Calculated properties

Task: estimate the r2SCAN result for Ni3PtSi4 (Pmm2, no. 25).
Answer: bulk modulus K 186 GPa

Task: estimate the r2SCAN+U+rVV10 result for FeNF2 (C2/m, no. 12).
Answer: bulk modulus K 19 GPa

Q: What does r2SCAN give for Sr3Ga2TaO9 (P-3m1)?
A: The bulk modulus K is 173 GPa.

Task: estimate the r2SCAN result for Fe3Co4Ge (P4/mmm, no. 123).
Answer: bulk modulus K 201 GPa

Task: estimate the r2SCAN result for Hf2AuGa2 (P4/mbm, no. 127).
Answer: bulk modulus K 144 GPa

Q: What does r2SCAN give for FeCo5Ni2 (I4/mmm, no. 139)?
A: The bulk modulus K is 206 GPa.

Q: What does r2SCAN give for Sc2NiAs2 (P63mc)?
A: The bulk modulus K is 111 GPa.

Q: What does r2SCAN+rVV10 give for C2H4LiO5P (P21/c, no. 14)?
A: The bulk modulus K is 30 GPa.